Simulation summary

| Formula | Case | Functional | Remark | Result |
|---|---|---|---|---|
| dissociation of adsorbed CH3NC(CH3)NCH2 into CH3NC(CH3)NCH* and H* on Al-terminated RuAl(100) | - | rev-vdW-DF2 | not checked against measurements | reaction energy with each species adsorbed separately 0.93 eV |
| ligand detachment step on Al3Ti(110) with Al termination (Ti(N(CH3)2)Cl2* → TiCl2* + N(CH3)2*) | - | r2SCAN+rVV10//rev-vdW-DF2 | this method puts whole depositions too far uphill | reaction energy with each species adsorbed separately 0.06 eV |
| the reaction HN(CH3)2* → N(CH3)2* + H* on Mo(321) | - | r2SCAN+rVV10//rev-vdW-DF2 | not checked against measurements | reaction energy with each species adsorbed separately -1.34 eV |
| RhH(PF3)2* → RhH(PF3)* + PF3* on Al/Rh-terminated RhAl(110) | - | RPBE//rev-vdW-DF2 | this method puts whole depositions too far uphill | reaction energy with each species adsorbed separately -0.42 eV |
| dissociation of adsorbed SiClCH3 into SiCH3* and Cl* on Si-terminated Mo3Si(110) | - | optB88-vdW//rev-vdW-DF2 | not checked against measurements | reaction energy with each species adsorbed separately 0.05 eV |
| the reaction Ta(NH2)F5* → Ta(NH2)F4* + F* on N-terminated ε-TaN(10-11) | - | optB88-vdW//rev-vdW-DF2 | this method puts whole depositions too far uphill; a bond is so stretched that an adsorbate may be little more than its pieces | reaction energy with each species adsorbed separately -1.56 eV |
| dimer-reconstructed clean (100) surface of germanium, p(2×2) with buckled dimers | etch step (*Ge)2(*GeF)GeF → (*Ge)2GeF2 + *Ge (F moving from its neighbour; once the site has reacted with 1 F2), 1.28 nm^2 surface supercell | r2SCAN+rVV10 | not checked against measurements | reaction energy 1.13 eV |
| Ti(CH3)F3* → TiF3* + CH3* on Al-terminated γ-TiAl(110) | - | RPBE//rev-vdW-DF2 | this method puts whole depositions too far uphill; may include the slab's own magnetism | reaction energy with each species adsorbed separately 0.46 eV |
| reaction Ti(N(CH3)2)2* + H* → Ti(N(CH3)2)* + HN(CH3)2* on Si-terminated C54-TiSi2(111) | - | RPBE//rev-vdW-DF2 | this method puts whole depositions too far uphill | reaction energy with each species adsorbed separately -0.23 eV |
| the reaction ZrCpCl* → ZrCl* + (Cp)* on Si-terminated ZrSi2(021) (axes c < a < b) | - | RPBE//rev-vdW-DF2 | this method puts whole depositions too far uphill | reaction energy with each species adsorbed separately 1.04 eV |
| the reaction CHNH2* → CNH2* + H* on Si-terminated CoSi2(111) | - | optB88-vdW//rev-vdW-DF2 | not checked against measurements | reaction energy with each species adsorbed separately 0.09 eV |
| fragmentation of adsorbed CHCHCHCC into CHCHCC and CH adspecies on Al-terminated Al3Ta(110) | - | RPBE//rev-vdW-DF2 | not checked against measurements | reaction energy with each species adsorbed separately 0.56 eV |
| non-crystalline Si3N4 with 4.3 surface NH2 and 4.3 surface NH per square nanometer | reaction N-[C3H7Cl2Si]* + MoCl5 → N-MoCl4* + [C3H7Cl2Si]Cl at a full inhibitor layer of trichloro(propyl)silane (bound by Si(nPr)Cl3 + H* → SiC3H7Cl2* + HCl; 2.6 per nm²), less one molecule per cell,, simulation cell cross-section 1.16 nm² | rev-vdW-DF2//r2SCAN+rVV10 | not checked against measurements; its edge-sharing tetrahedra may be unusually reactive; one patch of a glass that a learned potential made; the slab has a lower form | reaction energy before product desorption, relative to the separated reactants -1.88 eV |
| the reaction Rh(cod)* → Rh* + cod* on Rh(211) | cod: 1,5-cyclooctadiene | optB88-vdW//rev-vdW-DF2 | this method puts whole depositions too far uphill | reaction energy with each species adsorbed separately 0.18 eV |
| the reaction Ni(CH2CHCH2)(Cp)* → Ni(Cp)* + CH2CHCH2* on Ni/Si-terminated NiSi(111) | - | RPBE//rev-vdW-DF2 | this method puts whole depositions too far uphill | reaction energy with each species adsorbed separately -2.44 eV |
| reaction Ti(Cp)* → Ti* + (Cp)* on Si-terminated TiSi(210) (axes b < c < a) | - | rev-vdW-DF2 | this method puts whole depositions too far uphill | reaction energy with each species adsorbed separately 1.51 eV |
| hydrogenated amorphous silicon carbide (SiC:H) with 42% H (modelled as Si40C44H60) | reaction Si-CH3 + H2O → Si-OH + CH4 of one molecule with one Si-CH3 bond, at one 1.85 Å bond picked for a low transition state, with the attacked Si bonded to 4 C, and the leaving C to 3 H and 1 Si at angles of 105°, 111° and 116° to the bond | r2SCAN+rVV10 | this method missed its lab check on reaction energies; the glass is a bond-switching model | reaction energy ΔE (from the isolated molecule and bare glass, byproduct released as gas, negative if favorable) -1.37 eV |
| CHNH2(a) → CNH2(a) + H(a) on the Ru(10-15) facet | - | r2SCAN+rVV10//rev-vdW-DF2 | not checked against measurements | reaction energy with each species adsorbed separately -0.69 eV |
| hydroxylated monoclinic HfO2(-111), with 2.3 terminal OH and 2.3 bridging OH per nm² | reaction O-Hf(NEtMe)3* → O-Hf(NEtMe)(NMeCHMe)* + HNEtMe (hydrogen transfer between ligands; following O-H* + Hf(NEtMe)4 → O-Hf(NEtMe)3* + HNEtMe; the grafted Hf is bonded to two O of the surface), 1.31 nm² cell | HSE06-D3(BJ)//r2SCAN+rVV10 | not checked against measurements | reaction energy to the separated products 2.29 eV; best-site reaction energy, products separated 2.17 eV; reaction energy with products still adsorbed 1.06 eV; desorption energy E_des (gaseous product) 1.23 eV |
| surface reaction CHC_ads → CH_ads + C_ads at the Si-terminated (10-12) surface of TaSi2 | - | RPBE//rev-vdW-DF2 | not checked against measurements; the surface itself rearranges | reaction energy with each species adsorbed separately 0.55 eV |
| hydrogen transfer from adsorbed CH2CHCHC to the Si-terminated (10-11) surface of hexagonal MoSi2 to form adsorbed CHCHCHC | - | r2SCAN+rVV10//rev-vdW-DF2 | not checked against measurements | reaction energy with each species adsorbed separately -0.24 eV |
| bare Co(0001) slab | reaction Hf(NMe2)4 → C8H23HfN4* + H* (by C-H scission; Hf(NMe2)4 = tetrakis(dimethylamido)hafnium) at a full inhibitor layer of 3-hexyne (bound by hexyne → C6H9* + ½ H2; 3.4 per nm²), simulation cell cross-section 1.47 nm² | rev-vdW-DF2//r2SCAN+rVV10 | not checked against measurements; a product has no bond to the surface, and might desorb | reaction energy before product desorption, relative to the separated reactants 0.53 eV |
| dissociation of adsorbed BC into adsorbed B and C on the (111) surface of iridium | - | RPBE//rev-vdW-DF2 | not checked against measurements | reaction energy with each species adsorbed separately -0.28 eV |
| bare Cu(111) | reaction HfCp(NMe2)3 → C11H22HfN3* + H* (by C-H scission; HfCp(NMe2)3 = (cyclopentadienyl)tris(dimethylamido)hafnium) at a full inhibitor layer of acetylacetone (enol) (bound by Hacac → C5H7O2* + ½ H2; 2.7 per nm²), 1.48 nm² cell | rev-vdW-DF2//r2SCAN+rVV10 | not checked against measurements; a product has no bond to the surface, and might desorb; the inhibitors move aside, over an unknown barrier | reaction energy before product desorption, relative to the separated reactants 0.44 eV |
| a-SiCN:H with 39 at.% H (modeled as Si36N22C28H54) | reaction Si-H + HF → Si-F + H2 of one molecule with one Si-H bond, one representative 1.47 Å bond, attacked Si coordinated by 1 H and 3 N, leaving H by 1 Si | r2SCAN on r2SCAN+rVV10 geometries | the same calculation in r2SCAN+rVV10 missed its lab check on reaction energies; the glass is a bond-switching model | reaction energy ΔE (from the isolated molecule and bare glass, byproduct released as gas, negative if favorable) -1.48 eV |
| silicon (100)-(2×1) with a single fluorine on each dimer atom | etch step (*O)2(*SiF)SiF + F(g) → (*O)(*SiF)SiF2 + *O• (F• breaking the Si-O back bond, from the Si side; O inserted in two of its back bonds), 1.18 nm^2 surface supercell | HSE06-D3(BJ)//r2SCAN+rVV10 | not checked against measurements; other bonds change too | reaction energy from the separated reactants to the product -4.17 eV |
| transfer of one chlorine atom from adsorbed MoO(NH)Cl2 to the Mo/N-terminated β-Mo2N(001) surface to leave adsorbed MoO(NH)Cl | - | rev-vdW-DF2 | this method puts whole depositions too far uphill | reaction energy with each species adsorbed separately 0.32 eV |
| reaction Co(cyclo[CCHCHCHCH])* → Co* + cyclo[CCHCHCHCH]* on Co/Si-terminated CoSi(100) | - | RPBE//rev-vdW-DF2 | this method puts whole depositions too far uphill | reaction energy with each species adsorbed separately 1.28 eV |
| reaction Ni(CH2CHCH2)(Cp)* → Ni(cyclo[CCHCHCHCH])(CH2CHCH2)* + H* on Ni-terminated δ-Ni2Si(100) (axes b < a < c) | - | r2SCAN+rVV10//rev-vdW-DF2 | this method puts whole depositions too far uphill | reaction energy with each species adsorbed separately 0.16 eV |
| bare TiN(100) | reaction RuCp2 → C10H9Ru* + H* (by C-H scission, with the H going to the surface's N; RuCp2 = bis(cyclopentadienyl)ruthenium) at a full inhibitor layer of butanal (bound by butanal → C4H7O* + ½ H2; 5.6 per nm²), less one molecule per cell,, 1.78 nm² cell | rev-vdW-DF2//r2SCAN+rVV10 | not checked against measurements; a spectator ligand has slipped on or left its metal | reaction energy before product desorption, relative to the separated reactants 2.94 eV |
| cyclo[CCCH2CHCCCHCH]* → cyclo[CCCHCHCCCHCH]* + H* on Al/Ir-terminated IrAl(110) | - | rev-vdW-DF2 | not checked against measurements | reaction energy with each species adsorbed separately -0.07 eV |
| In2O3 (amorphous) | reaction In-O + HF → In-F + H-O of one molecule with one In-O bond, site-averaged over 3 representative bonds | rev-vdW-DF2 on r2SCAN+rVV10 geometries | the same calculation in r2SCAN+rVV10 missed its lab check on reaction energies; a learned potential made the glass; the search is unsure in glasses with a metal; at some sites the attacked bond doesn't fully break | reaction energy relative to the gas-phase molecule and the pristine glass (negative = exothermic) 0.27 eV |